Computed values

With binary-encounter-Bethe (BEB) theory on Hartree-Fock orbitals with an ωB97M-V threshold, we obtain for gaseous RuH(CO)4 (name: tetracarbonylhydridoruthenium) (remark: not checked against measurements; Hartree-Fock's electronic state may differ from DFT's) a Maxwellian EII rate coefficient at kT_e = 2 eV of 3.5e-16 m³/s, a Maxwellian EII rate coefficient at kT_e = 3 eV of 2.3e-15 m³/s, a Maxwellian EII rate coefficient at kT_e = 5 eV of 1.5e-14 m³/s and a Maxwellian EII rate coefficient at kT_e = 10 eV of 8.3e-14 m³/s.
Calculations on MoO2Cl2 adsorbed on a full inhibitor layer of acetylacetone (enol) (bound by Hacac → C5H7O2* + H*; 0.7 per nm²) on a-SiO2 with an OH site density of 4.1 sites/nm² (supercell area 1.45 nm², p_gas = 10 Pa) with transition-state theory on HSE06-D3(BJ)//r2SCAN+rVV10 (remark: not checked against measurements; one patch of a glass that a learned potential made; the slab has a lower form; with estimated vibrations) yield a log10(equilibrium coverage) of the molecularly adsorbed species at 400 °C, as a fraction of sites and with reactions neglected of -5.3.
With HSE, we obtain for interstitial H near the interface of pseudomorphic Si0.5Ge0.5 on Si(001) (4.2-Å depth in Si0.5Ge0.5 relative to interface 1, 2 Si first neighbours at q = +1 versus 1 at q = -1) (remark: one site in one model; this method missed its lab check) an A_iso(29Si) of the atom with the highest spin population, q = 0 of -120.5 MHz.
Calculations on a lanthanum atom occupying a magnesium lattice site in magnesium zinc selenide MgZn7Se8 [F-43m, cubic] (ordered compound, μi set to the pure elements) with r2SCAN with HSE06 band edges (remark: not checked against measurements) yield a formation energy (EF = Eg/2) of -0.39 eV and an equilibrium charge state for a mid-gap Fermi level of 1 e.
Calculations on an O atom (bonded to 2 Ga and 2 Zn; 3.61 Å from the defect) at interstitial H (charge -1; as H on metal; nearest metals Ga at 1.7 Å, Zn at 1.7 Å, Ga at 2.5 Å, Zn at 2.7 Å and Ga at 3.0 Å) in amorphous multicomponent oxide with In, Ga and Zn cations in a mole ratio of 1:2:1 with r²SCAN (remark: such values missed their lab check; a learned potential made the glass; usually not the lowest form at this charge; includes a lasting rearrangement of the glass; the sign means little, as η is near 1) yield a NQCC C_Q for ¹⁷O of 3.78 MHz and a ηQ of 0.94.
Calculations on monoclinic (P21/c) HfO2 with Mg on 3.12% of the cation sites and compensating vacancies on 1.56% of the O sites (clamped to the polar phase's (001) plane at +3% biaxial strain, in its own lowest orientation, one quasi-random Hf31MgO63 cell) with LDA (remark: not checked against measurements) yield an energy relative to the polar orthorhombic Pca2_1 film of -117.6 meV per formula unit.
With r2SCAN on r2SCAN+rVV10 geometries, we obtain for a free-standing SnO2(110) thin film (rutile, P42/mnm, 4 cation layers) (2×1 slab model with a 43 Å² cross section, 1 NH3 added to each of its two faces) (remark: not checked against measurements) a surface energy (mean of both faces, relative to the crystal and free NH3 at 0 K) of 0.68 J m⁻², a relative energy (bulk P42/mnm rutile plus free NH3 at 0 K taken as zero) of 227.5 meV per cation and an adsorption energy per NH3 relative to the bare film (negative if favorable) of -1.677 eV.
Calculations on gaseous BMe(OEt) (name: ethoxo(methyl)boron) with ωB97M-V//ωB97X-D3(BJ) yield a B 2p AO contribution to the excess-electron MO (optimized anion) of 41 %, a B 2s AO contribution to the excess-electron MO (optimized anion) of 26 %, a H 1s AO contribution to the excess-electron MO (optimized anion) of 7 %, an O 2p AO contribution to the excess-electron MO (optimized anion) of 4 %, an excess-electron orbital weight outside the occupied free-atom shells (relaxed anion) of 15 % and an RMS radius of the excess-electron orbital in the relaxed anion of 2.0 angstrom.
Calculations on the fluorine-vacancy pair (F_O–V_O) in monoclinic HfO2 (O sites: CN = 3 to Hf, d_avg = 2.08 Å, and CN = 3 to Hf, d_avg = 2.08 Å, M = 0 μB (q = +3), 1 μB (q = +2)) with HSE (remark: the pair isn't bound at some charges; such values missed their lab check) yield a full width at half maximum of the emission band at 0 K for electron capture at charge +3 of 0.51 eV.
With HSE06 on r2SCAN geometries, we obtain for Rb interstitial in a-Al2O3 (defect charge +1, EF at mid-gap, mean over cells (lowest-energy site in each)) (remark: not checked against measurements; a learned potential made the glass) a solution energy relative to a free Rb atom of -1.40 eV.
Calculations on Ru(CH3) adsorbed on Ru(0001) with rev-vdW-DF2 yield a shortest Ru_ads–Ru_surf distance of 2.39 angstrom, a Ru-C bond length of the adsorbed species of 2.05 angstrom and a C-H bond length of the adsorbed species of 1.10 angstrom.
With r²SCAN, we obtain for a vacancy on the hafnium sublattice in hafnium silicide HfSi2 [Cmcm, orthorhombic] a relaxation volume V_rel calculated with a supercell of 216 lattice sites of -7.3 Å^3 and a distance from the vacancy to the nearest Si atom of 2.52 angstrom.
Calculations on O vacancy with added H near the amorphous SiO2/amorphous InGaZnO4 interface (model 2) (6.4 angstroms inside the InGaZnO4 (amorphous) from interface 2) with r²SCAN (remark: one site in one model; includes a wider rearrangement of the stack; a lower structure may be missing; the passivant doesn't stay bonded at the defect; not checked against measurements) yield an energy released on binding a free H atom, with the Fermi level at the valence-band maximum of amorphous InGaZnO4 of 4.33 eV, a hydrogen binding energy (positive when bound, relative to the free atom) for a midgap Fermi level in amorphous InGaZnO4 of 3.58 eV and a binding energy with respect to atomic H (positive = exothermic binding) at EF = EC of amorphous InGaZnO4 of 2.82 eV.
With r²SCAN, we obtain for an O atom (bonded to 4 Zn; 2.69 Å from the defect) at an O vacancy (charge 0; the missing O was bonded to 4 Zn; nearest metals Zn at 1.7 Å, Zn at 1.9 Å, Zn at 2.1 Å, Zn at 2.8 Å and Zn at 2.9 Å) in amorphous InZnO_x (In/Zn = 1/5) (remark: such values missed their lab check; a learned potential made the glass; it may ionize in a larger cell) a NQCC C_Q for ¹⁷O of -1.85 MHz and a ηQ of 0.44.
With PBE0-D3(BJ)//ωB97X-D3(BJ), we obtain for the gas-phase dissociation Hdmamp → CH3C(CH2)(CH3)OH + NMe2 (parent molecule: 1-dimethylamino-2-methyl-2-propanol) (remark: not checked against measurements) a bond dissociation energy (BDE) at 0 K of 3.20 eV.
With rev-vdW-DF2//r2SCAN+rVV10, we obtain for the reaction [C2H3O2]* + Hf(MeCp)2Me2 → Me* + [C2H3O2]Hf(MeCp)2Me (Hf(MeCp)2Me2 = dimethylbis(methylcyclopentadienyl)hafnium) at a full inhibitor layer of acetic acid (bound by AcOH + NH2* → C2H3O2* + NH3; 4.3 per nm²) on a-Si3N4 slab terminated by NH2 (4.3 nm⁻²) and NH (4.3 nm⁻²) (in-plane cell area 1.16 nm²) (remark: not checked against measurements; its edge-sharing tetrahedra may be unusually reactive; one patch of a glass that a learned potential made; the slab has a lower form) a reaction energy to the adsorbed products, relative to the separated reactants of -1.54 eV and a reaction energy between isolated reactants and isolated products of -0.75 eV.
Calculations on wurtzite-type Ga0.75Sc0.25N with lanthanum substituted on 12.5% of the cation sites (fully relaxed, single Ga30Sc12La6N48 SQS) with GGA-PBEsol (remark: the same calculation in r2SCAN+rVV10 missed its lab check) yield an electronic dielectric constant in the basal plane of 6.78 and an ion-clamped dielectric constant parallel to c of 6.98.
Calculations on the gas-phase dissociative ionization e⁻ + In(CH2SiMe3)Cl2 → In(CH2SiMe3)Cl⁺ + Cl + 2 e⁻ with r2SCAN-D4//ωB97X-D3(BJ) (remark: not checked against measurements) yield a thermodynamic threshold (T = 0 K) of 10.53 eV.
Calculations on a single Mo_Si defect 4.4 Å beneath the Si-terminated t-WSi2(112) surface with r2SCAN+rVV10 on rescaled rev-vdW-DF2 geometries (remark: the same calculation in rev-vdW-DF2 missed its lab check on pure metals) yield a substitution energy of Mo for Si relative to bulk Mo and bulk Si of 2.26 eV.
With r2SCAN-D4//ωB97X-D3(BJ), we obtain for the gas-phase dissociative ionization e⁻ + C6F12O → i-C3F7⁺ + CF3CF2CO + 2 e⁻ (parent molecule: perfluoro(2-methyl-3-pentanone)) a thermodynamic threshold (T = 0 K) of 12.99 eV.
With r2SCAN + Landauer transport, we obtain for the rock-salt ZrN(001) / bcc W(110) junction (stacking from bottom to top, 4:6 coincidence cell, strain ≤ 1.8%, close-packed rows rotated by 11° from one crystal to the next) (remark: this method missed its lab check on sharp joins of pure metals; an idealized interface) a RA of 3.17 fΩ m², an average interface reflection coefficient for electrons coming from the ZrN below of 77.8 %, a mean reflection coefficient for electrons arriving from the top W layer of 71.1 % and a Landauer G/A of 0.2346 ×10¹⁵ S/m².
With a collision-limit estimate on ωB97M-V//PBE0-D3(BJ), we obtain for the gas-phase reaction B(NCO)3 → B(NCO)2 + NCO (remark: not checked against measurements) a log10 of an upper bound on the high-pressure rate constant in s⁻¹ at 200 °C of -41.9, a log10 of an upper bound on the high-pressure rate constant in s⁻¹ at 300 °C of -31.2 and a log10 of an upper bound on the high-pressure rate constant in s⁻¹ at 400 °C of -23.7.
With non-spin-polarized r2SCAN+rVV10//rev-vdW-DF2, we obtain for the surface reaction AlH2F_ads → AlH2_ads + F_ads on single-crystal W(110) (remark: the same calculation in rev-vdW-DF2 missed its lab check; these minima needn't be the lowest) a forward energy barrier measured from the nearest reactant-side minimum along the reaction path of 0.417 eV and a reverse barrier from the local minimum just after the transition state of 0.271 eV.
Calculations on [Ru(C2H3O2)(OH)(H2O)4]⁺(aq) (octahedral, doublet, ligand bound by 1 carboxyl O; ligand, in any protonation state: acetate) with ωB97M-V/SMD//B3LYP-D4 with no outer waters (remark: a structure keeps a stray imaginary mode) yield a highest occupied molecular orbital (HOMO) energy of -9.302 eV, a LUMO eigenvalue (state may have diffuse character) of -0.530 eV, a continuum solvation energy of -360.6 kJ/mol and a dipole moment μ about the centre of mass of 13.25 D.
Calculations on an O atom (bonded to 1 In and 2 Ga; 2.52 Å from the defect) at interstitial H (charge +1; as a hydroxyl; nearest metals Ga at 2.7 Å, In at 2.8 Å, In at 2.8 Å, In at 2.8 Å and Zn at 2.9 Å) in amorphous multicomponent oxide with In, Ga and Zn cations in a mole ratio of 3:1:2 with LAK on r2SCAN geometries (remark: such values missed their lab check; a learned potential made the glass; includes a lasting rearrangement of the glass) yield a NQCC C_Q for ¹⁷O of 3.97 MHz.
With GGA-PBEsol, we obtain for the lanthanum iridium germanide LaIr2Ge2 [P4/nmm, tetragonal] (geometry optimized at the r²SCAN level) an average carrier speed at the Fermi level of 4.51 ×10⁵ m/s.
Calculations on the reaction Ni(iPr-amd)* → Ni(CH3CH(CH3)NC(CH3)NC(CH3)CH3)* + H* on Al/Ni-terminated NiAl(110) (iPr-amd: N,N'-diisopropylacetamidinate) with rev-vdW-DF2 yield a r(C···H) of the scissile bond in the transition structure of 1.65 angstrom, a rigid-slab imaginary frequency at the first-order saddle point, given as a positive number of 657 cm⁻¹, a q_ads(TS), net Bader charge of -0.47 e and a change in forward activation energy on including zero-point energy of -0.20 eV.
With PBE0-D3(BJ)//ωB97X-D3(BJ), we obtain for the gas-phase reaction MoOCl4 + Si(OOH)(OSiH3)3 → Mo(OOSi(OSiH3)3)(OH)Cl4 (second reactant: a molecular model of a hydroperoxide; surface modeled: silica) (remark: not checked against measurements; another of the model's groups binds in the highest saddle, which may lie too low) a 298 K activation enthalpy for the singlet channel measured from the separated-reactant asymptote of 93.6 kJ/mol.
Calculations on layered hexagonal (held flat) Al0.75Sc0.25N with Y on 16.7% of the cation sites (clamped to the wurtzite phase's (0001) plane at -3% biaxial strain, one quasi-random Al28Sc12Y8N48 cell) with r2SCAN+rVV10 (remark: not checked against measurements) yield a cell parameter a of 3.251 angstrom and a c-axis lattice constant of 4.755 angstrom.
With B3LYP-D4/C-PCM, we obtain for the intermediate in the aqueous cleavage of the Ge-O bond of GeH(GeH3)2-OH (a cluster model of germanium) by HF (3 further explicit waters, etchant at 1 mol/L, associative path; at this point: adduct) a germanium–oxygen separation along the bond to the leaving group of 2.515 angstrom, a new-bond length d(Ge–F) of 1.903 angstrom and an entering group–reaction centre–leaving group bond angle of 172 deg.
Calculations on an O atom (neighbours Ga at 1.84 Å (which has 4 O), In at 2.20 Å (6 O), In at 2.32 Å (6 O), In at 2.40 Å (5 O)) in amorphous In-Ga-Zn oxide (In:Ga:Zn = 2:2:1) (defect-free, quenched sample 3, 1 eV broadening, energy scale calibrated to ZnO's measured peak) with r2SCAN with a full core hole (remark: such values missed their lab check; a learned potential made the glass) yield an O K-edge absorption threshold (taken at a cross-section of 0.25 Mb) of 531.79 eV, a normalized first moment of the O K-edge XAS spectrum over 528–548 eV of 538.25 eV, a X-ray absorption peak energy Ep (O K edge, 1st of 3 peaks) of 533.2 eV, an O K-edge photoabsorption peak location (no. 2 of 3) of 538.2 eV and an energy of the 3rd of 3 peaks in the O K-edge XAS spectrum of 544.8 eV.
Calculations on the transition state of the gas-phase ligand exchange MoF6 + Al(N(CH3)2)3 → Mo(N(CH3)2)F5 + Al(N(CH3)2)2F (step 2 of the 2-step singlet mechanism) with ωB97X-D3(BJ) yield an Al-F bond distance (bond that forms during the reaction) of 1.69 angstrom and an aluminum-fluorine bond order from Mayer analysis for the bond that the reaction forms of 0.96.